Simulation summary

With MACE-MPA-0 (machine-learned potential), we obtain for TiCoPdSn (space group F-43m) (at 15 GPa) an average volume per atom of 14.2 Å^3/atom.